Computed values

orthorhombic CrGaS3 (No. 36) was studied in r2SCAN+rVV10, where its ΔE_f equals -1.01 eV per atom.